crystal & space group & system & functional & remark & result & measured \\
\hline
TiSnSSe3 & - & free-standing 2D crystal & DFT (PBEsol) & - & near-Fermi-level density of states (DOS, window half-width ≈ 0.2 eV) 0.198 states/eV per atom & - \\
Ti3Co3Ge2Si & P-6, #174 & under biaxial strain of +2% in the (0001) plane, other dimensions fixed & DFT (PBEsol) & - & near-Fermi-level density of states (DOS, window half-width ≈ 0.2 eV) 0.864 states/eV per atom; average in-plane stress (σxx + σyy)/2 (tensile > 0) 7.644 GPa & - \\
TaAsCl & - & free-standing 2D crystal, +3.2% uniaxial strain along the shortest lattice vector, other dimensions fixed & WC & - & near-Fermi-level density of states (DOS, window half-width ≈ 0.2 eV) 0.607 states/eV per atom & - \\
rock-salt LuS & Fm-3m & - & r2SCAN meta-GGA & - & near-Fermi-level density of states (DOS, window half-width ≈ 0.2 eV) 0.399 states/eV per atom; avg. Fermi velocity vF 9.693 10⁵ m/s & - \\
YVSe2Te2 & P-6m2 & on the lattice of ScVSe2Te2 & DFT-LDA & - & near-Fermi-level density of states (DOS, window half-width ≈ 0.2 eV) 0.688 states/eV per atom; spin polarisation in the vicinity of the Fermi level -14.56 %; largest atomic spin magnetic moment 1.281 Bohr magnetons & - \\
NiPt & Pm-3m, #221 & - & r2SCAN meta-GGA & - & near-Fermi-level density of states (DOS, window half-width ≈ 0.2 eV) 1.389 states/eV per atom; avg. Fermi velocity vF 3.770 10⁵ m/s & - \\
Ca3TiCAs2 & P-6m2, #187 & - & optB88-vdW & - & near-Fermi-level density of states (DOS, window half-width ≈ 0.2 eV) 0.566 states/eV per atom; spin polarisation in the vicinity of the Fermi level 3.72 %; largest atomic spin magnetic moment 0.797 Bohr magnetons & - \\
Nb3MoN4 & Pmm2, #25 & +1.5% [010] uniaxial strain & optB88-vdW & - & near-Fermi-level density of states (DOS, window half-width ≈ 0.2 eV) 0.289 states/eV per atom & - \\
TaNb3C2N2 & C2/m, #12 & (100) in-plane biaxial strain of +3% & AM05 & - & near-Fermi-level density of states (DOS, window half-width ≈ 0.2 eV) 0.369 states/eV per atom; strain-induced change in total energy 31.93 meV/atom; average in-plane stress (σxx + σyy)/2 (tensile > 0) 15.30 GPa & - \\
HfTa4N5 & I4/mmm & at 3 GPa & rVV10 & - & near-Fermi-level density of states (DOS, window half-width ≈ 0.2 eV) 0.329 states/eV per atom & - \\
alpha-AuO2F6 & - & - & PBEsol+D3(BJ) & doubtful: the average over energy may be far from the value at the Fermi level itself, and can even change the other way & near-Fermi-level density of states (DOS, window half-width ≈ 0.2 eV) 0.936 states/eV per atom & - \\
Sb & Pm-3m & - & DFT (PBEsol) & doubtful & near-Fermi-level density of states (DOS, window half-width ≈ 0.2 eV) 0.479 states/eV per atom & - \\
Ti2SiGe & Pmmm & - & DFT (PBEsol) & - & near-Fermi-level density of states (DOS, window half-width ≈ 0.2 eV) 0.586 states/eV per atom; avg. Fermi velocity vF 3.827 10⁵ m/s & - \\
Ni3Si2 & P-6m2, #187 & - & LAK & - & near-Fermi-level density of states (DOS, window half-width ≈ 0.2 eV) 0.437 states/eV per atom & - \\
CoAuSb4 & C2/m & - & rev-vdW-DF2 & - & near-Fermi-level density of states (DOS, window half-width ≈ 0.2 eV) 0.565 states/eV per atom & - \\
HfMoN2 & P-6m2 & - & r2SCAN+rVV10 & - & near-Fermi-level density of states (DOS, window half-width ≈ 0.2 eV) 0.242 states/eV per atom; avg. Fermi velocity vF 2.394 10⁵ m/s & - \\
Pt3Fe & Pm-3m, #221 & keeping the Ni3Fe lattice & MS2 & - & near-Fermi-level density of states (DOS, window half-width ≈ 0.2 eV) 0.830 states/eV per atom; spin polarisation in the vicinity of the Fermi level -32.72 %; largest atomic spin magnetic moment 2.828 Bohr magnetons & unstrained Pt3Fe (Cu3Au type, Pm-3m): ordered moment 3.3 μB (for Fe, 0 K, saturation moment) \\
AuTe2I & Pmma, #51 & under +1.5% shear between [010] and [100] & DFT (PBEsol) & doubtful & near-Fermi-level density of states (DOS, window half-width ≈ 0.2 eV) 0.115 states/eV per atom & - \\
Hf2Zr3N5 & R-3m & - & DFT (PBE) & - & near-Fermi-level density of states (DOS, window half-width ≈ 0.2 eV) 0.326 states/eV per atom; isotropic shear modulus μ (Hill approximation) 152.9 GPa; aggregate Young's modulus Y (VRH) 382.1 GPa; C11 449.1 GPa; C12 140.6 GPa; C13 173.2 GPa & - \\
NiCuIn3 & P3m1, #156 & - & DFT (PBEsol) & - & near-Fermi-level density of states (DOS, window half-width ≈ 0.2 eV) 0.224 states/eV per atom & - \\
Ga2NP & P3m1, #156 & - & PW91 & - & near-Fermi-level density of states (DOS, window half-width ≈ 0.2 eV) 0.081 states/eV per atom & - \\
YFe3GaBi & P-6m2 & - & DFT (PBE) & not the ground state & near-Fermi-level density of states (DOS, window half-width ≈ 0.2 eV) 0.875 states/eV per atom; spin polarisation in the vicinity of the Fermi level -10.57 %; largest atomic spin magnetic moment 1.957 Bohr magnetons & - \\
SiSn & P3m1 & - & rSCAN & - & near-Fermi-level density of states (DOS, window half-width ≈ 0.2 eV) 0.154 states/eV per atom & - \\
MnFeAl2Sn2 & P-4m2, #115 & (001) in-plane biaxial strain of -1.2% & DFT-LDA & - & near-Fermi-level density of states (DOS, window half-width ≈ 0.2 eV) 0.776 states/eV per atom; spin polarisation in the vicinity of the Fermi level -58.26 %; largest atomic spin magnetic moment 1.860 Bohr magnetons & - \\
PbHgSeTe & R3m & at 2 GPa & DFT (PBE) & - & near-Fermi-level density of states (DOS, window half-width ≈ 0.2 eV) 0.182 states/eV per atom; avg. Fermi velocity vF 5.054 10⁵ m/s & - \\
BiCrO3 & P4mm, #99 & 6 GPa & DFT (PBE) & doubtful & near-Fermi-level density of states (DOS, window half-width ≈ 0.2 eV) 0.069 states/eV per atom; spin polarisation in the vicinity of the Fermi level 80.67 % & - \\
IrCoNi2Si4 & Pm, #6 & under biaxial strain of +2.4% in the (001) plane, other dimensions fixed & DFT (PBE) & - & near-Fermi-level density of states (DOS, window half-width ≈ 0.2 eV) 0.379 states/eV per atom; strain-induced change in total energy 18.41 meV/atom; average in-plane stress (σxx + σyy)/2 (tensile > 0) 9.034 GPa & - \\
Ni3CuIn2 & P-6m2, #187 & - & DFT (PBE) & - & near-Fermi-level density of states (DOS, window half-width ≈ 0.2 eV) 0.552 states/eV per atom & - \\
TaVCSi & R3m, #160 & 15 GPa & DFT (PBE) & - & near-Fermi-level density of states (DOS, window half-width ≈ 0.2 eV) 0.887 states/eV per atom; avg. Fermi velocity vF 3.462 10⁵ m/s & - \\
NbMnSi & P-62m, #189 & - & DFT (PBE) & - & near-Fermi-level density of states (DOS, window half-width ≈ 0.2 eV) 0.712 states/eV per atom; spin polarisation in the vicinity of the Fermi level 34.61 %; largest atomic spin magnetic moment 0.813 Bohr magnetons & - \\
rocksalt CdO & - & 8 GPa & PBE+SOC & - & near-Fermi-level density of states (DOS, window half-width ≈ 0.2 eV) 0.034 states/eV per atom & - \\
Ti3Ni3Ga2B & Amm2 & - & DFT (PBE) & - & near-Fermi-level density of states (DOS, window half-width ≈ 0.2 eV) 0.746 states/eV per atom & - \\